- Fe2Mn8V9 (space group R3, no. 146): r2SCAN meta-GGA total magnetic moment per atom 0.30 μ_B/atom